DFT results

Task: estimate the HSE06 (partly with r2SCAN force constants) + T-matrix and Boltzmann transport result for substitutional lithium on the silicon site (Li_Si) in zinc-blende SiC (neutral charge state, spin magnetic moment 3 μB) (remark: the same calculation in r2SCAN missed its lab check; leaves out scattering by the defect's spin or reorientation; may not be converged in the phonon mesh; the change in the bonds probably reaches beyond the atoms calculated; rough, as it's largely extrapolated to long waves; from a small supercell, whose images affect the defect strongly).
Answer: lattice thermal conductivity at 300 K for a defect concentration of 1 × 10²¹ cm⁻³ 88.0 W/(m K)